First-principles data

According to ωB97X-D3(BJ), gaseous RuOI (name: iodooxoruthenium) (remark: a ground state's spin is unsure) has a Ru Hirshfeld charge of 0.51 e, an O Hirshfeld charge of -0.31 e, an I Hirshfeld charge of -0.20 e, a Hirshfeld spin population on the Ru atom of 2.36, a Hirshfeld spin population on the O atom of 0.55 and a Hirshfeld spin population on the I atom of 0.08.